DFT (PBEsol) run on Au3LaB (Pm-3m, cubic) (remark: without LO-TO splitting) finished: highest phonon wavenumber at q = 0 (without LO–TO splitting) = 284 1/cm